Calculated properties

Crystal; Case; Method; Remark; Result
amorphous HfSiO4; reaction Hf-O + H2O → Hf-OH + H-O of one molecule with one Hf-O bond, lowest found in a search over such bonds; rev-vdW-DF2 on r²SCAN+rVV10 geometries; "barely checked against measurements; a learned potential made the glass; probably about 0.2 eV too low, to judge by coupled cluster on molecules; the search is unsure in glasses with a metal; the molecule may have easier ways to react; the attacked bond doesn't fully break"; barrier height ΔE‡ relative to the infinitely separated molecule and glass -0.64 eV
amorphous HfO2 with 6.7 OH/nm²; "reaction O-H* + Ru(EtCp)2 → O-Ru(EtCp)* + EtCpH (Ru(EtCp)2 = bis(ethylcyclopentadienyl)ruthenium) at a full inhibitor layer of ethanol (bound by EtOH + OH* → C2H5O* + H2O; 5.9 per nm²), 1.19 nm² supercell"; HSE06-D3(BJ)//r²SCAN+rVV10; "not checked against measurements; from a constrained structure, not a true saddle; one patch of a glass that a learned potential made"; "TS energy relative to separated reactants 6.39 eV; Ea from the adsorbed state 7.26 eV; change in transition-state energy due to the inhibitor (inhibited − uninhibited, most favorable site on each) 5.67 eV"
bare W(110) surface; "reaction HfCl4 → HfCl3* + Cl* at a full inhibitor layer of C6H6 (bound by C6H6 → C6H5* + ½ H2; 2.7 per nm²), 1.48 nm² supercell"; rev-vdW-DF2//r²SCAN+rVV10; "not checked against measurements; from a constrained structure, not a true saddle; the top may be a constrained point on the way into the layer"; "TS energy relative to separated reactants -0.33 eV; change in transition-state energy due to the inhibitor (inhibited − uninhibited, most favorable site on each) 2.29 eV"
bare Ru(0001); "reaction Ti(NMe2)4 → Ti(NMe2)3* + NMe2* (Ti(NMe2)4 = tetrakis(dimethylamido)titanium) at a full inhibitor layer of butanethiol (bound by BuSH → C4H9S* + ½ H2; 5.7 per nm²), less one molecule per cell,, 1.57 nm² cell"; optB88-vdW//r²SCAN+rVV10; "not checked against measurements; from a constrained structure, not a true saddle"; "TS energy relative to separated reactants 4.14 eV; Ea from the adsorbed state 5.01 eV; change in transition-state energy due to the inhibitor (inhibited − uninhibited, most favorable site on each) 6.43 eV"
amorphous Si3N4 with 4.3×10¹⁴ cm⁻² NH2 and 4.3×10¹⁴ cm⁻² NH; "reaction N-H* + Ru(EtCp)(dmpd) → N-Ru(EtCp)* + Hdmpd (Ru(EtCp)(dmpd) = (2,4-dimethylpentadienyl)(ethylcyclopentadienyl)ruthenium) at a full inhibitor layer of acetic acid (bound by AcOH + NH2* → C2H3O2* + NH3; 4.3 per nm²), less one molecule per cell,, 1.16 nm² supercell"; HSE06-D3(BJ)//r²SCAN+rVV10; "not checked against measurements; from a constrained structure, not a true saddle; its edge-sharing tetrahedra may be unusually reactive; one patch of a glass that a learned potential made; the slab has a lower form"; "TS energy relative to separated reactants 2.17 eV; Ea from the adsorbed state 3.24 eV; change in transition-state energy due to the inhibitor (inhibited − uninhibited, most favorable site on each) 1.94 eV"
bare Cu(111) surface; "reaction Ru(dmbd)(CO)3 → Ru(dmbd)(CO)2* + CO* (Ru(dmbd)(CO)3 = tricarbonyl(2,3-dimethylbutadiene)ruthenium) at a full inhibitor layer of 3-hexyne (bound by hexyne → C6H9* + ½ H2; 2.7 per nm²), less one molecule per cell,, 1.48 nm² supercell"; optB88-vdW//r²SCAN+rVV10; "not checked against measurements; the inhibitors move aside, over an unknown barrier; the top may be a constrained point on the way into the layer"; TS energy relative to separated reactants 0.25 eV
methylated a-SiO2 (SiOCH model) with 2.8 Si-CH3 and 1.4 OH per nm²; "reaction O-[C3H9Si]* + Ru(dmpd)2 → O-Ru(dmpd)* + [C3H9Si]dmpd (Ru(dmpd)2 = bis(2,4-dimethylpentadienyl)ruthenium) at a full inhibitor layer of (dimethylamino)trimethylsilane (bound by SiMe3(NMe2) + H* → SiC3H9* + C2H7N; 0.7 per nm²), 1.45 nm² supercell"; r²SCAN+rVV10; "not checked against measurements; from a constrained structure, not a true saddle; one patch of a glass that a learned potential made; the slab may have a lower form"; "TS energy relative to separated reactants 2.26 eV; Ea from the adsorbed state 2.92 eV"
porous OSG (SiCOH) network of composition Si27C18O45H54 with three Si atoms for every two methyl groups; reaction Si-CH3 + HF → Si-F + CH4 of one molecule with one Si-CH3 bond, at one 1.84 Å bond picked for a low transition state, with the attacked Si bonded to O at 1.62, O at 1.62, O at 1.63 and C at 1.84 Å, and the leaving C to H at 1.09, H at 1.10, H at 1.10 and Si at 1.84 Å at angles of 110°, 111° and 111° to the bond; PBE0-D3(BJ) on r²SCAN+rVV10 geometries; "barely checked against measurements; the glass is a bond-switching model; probably about 0.2 eV too low, to judge by coupled cluster on molecules"; "barrier height ΔE‡ relative to the infinitely separated molecule and glass 1.47 eV; barrier height from the molecule's lowest-energy configuration adjacent to the bond 1.86 eV"
bare TiN(100); "reaction RuO4 → RuO3* + O* at a full inhibitor layer of butanethiol (bound by BuSH → C4H9S* + ½ H2; 5.6 per nm²), less one molecule per cell,, 1.78 nm² cell"; r²SCAN+rVV10; "not checked against measurements; its electronic state is in doubt; the inhibitors move aside, over an unknown barrier; the reference layer relaxed to a lower form; the top may be a constrained point on the way into the layer"; "TS energy relative to separated reactants -0.44 eV; change in transition-state energy due to the inhibitor (inhibited − uninhibited, most favorable site on each) 6.55 eV"
amorphous Al2O3 with 7.2 OH/nm²; "reaction MoCl5 → MoCl4* + Cl* at a full inhibitor layer of trichloro(propyl)silane (bound by Si(nPr)Cl3 + H* → SiC3H7Cl2* + HCl; 2.7 per nm²), 1.11 nm² supercell"; rev-vdW-DF2//r²SCAN+rVV10; "not checked against measurements; from a constrained structure, not a true saddle; one patch of a glass that a learned potential made; the slab has a lower form"; "TS energy relative to separated reactants 0.81 eV; Ea from the adsorbed state 1.52 eV; change in transition-state energy due to the inhibitor (inhibited − uninhibited, most favorable site on each) 2.22 eV"
borophosphosilicate glass (BPSG) with 3 B and 2 P atoms per 14 Si atoms (Si28B6P4O75 cell); reaction B-O + NH3 → B-NH2 + H-O of one molecule with one B-O bond, lowest value found among bonds of this type; r²SCAN+rVV10; "barely checked against measurements; the glass is a bond-switching model; probably about 0.2 eV too low, to judge by coupled cluster on molecules"; barrier height ΔE‡ relative to the infinitely separated molecule and glass 0.05 eV
clean Si(001)-(2×1) with one P substituted at the closest like top-layer site that is not bonded to the reaction site; reaction AsH3(g) → AsH2* + H* (dissociative adsorption) at the two atoms of one dimer (bare Si and bare Si), 2.36 nm² surface cell; r²SCAN+rVV10; this method missed its lab check on barriers; "transition state energy with respect to the isolated reactants -0.39 eV; activation energy of the reverse reaction 2.18 eV"
bare Mo(110) surface; "reaction Mo(PhEt)2 → C16H19Mo* + H* (by C-H scission; Mo(PhEt)2 = bis(ethylbenzene)molybdenum) at a full inhibitor layer of bis(dimethylamino)dimethylsilane (bound by SiMe2(NMe2)2 → SiC6H17N2* + ½ H2; 2.0 per nm²), less one molecule per cell,, 1.54 nm² supercell"; rev-vdW-DF2//r²SCAN+rVV10; "not checked against measurements; a spectator ligand has slipped on or left its metal; a structure isn't fully relaxed"; "TS energy relative to separated reactants -1.68 eV; change in transition-state energy due to the inhibitor (inhibited − uninhibited, most favorable site on each) 1.41 eV; energy of the adsorbed products relative to the separated reactants -2.11 eV"
amorphous TiO2 with 4.1 OH/nm²; reaction O-H* + TiCl4 → O-TiCl3* + HCl, 1.46 nm² supercell; ωB97M-V//r²SCAN+rVV10; "r2SCAN+rVV10 missed its lab check on barriers; a higher saddle may lie on the way; one patch of a glass that a learned potential made"; TS energy relative to separated reactants -0.98 eV
Hf2Si2O5N2 in non-crystalline form; reaction Si-O + HF → Si-F + H-O of one molecule with one Si-O bond, at one 1.6 Å bond picked for a low transition state, with the attacked Si bonded to 3 O and 1 N, and the leaving O to 1 Si and 1 Hf at an angle of 137° to the bond; rev-vdW-DF2 on r²SCAN+rVV10 geometries; "barely checked against measurements; a learned potential made the glass; other bonds change too; probably about 0.2 eV too low, to judge by coupled cluster on molecules; the search is unsure in glasses with a metal; the highest of 2 saddles; the attacked bond doesn't fully break"; barrier height ΔE‡ relative to the infinitely separated molecule and glass -0.30 eV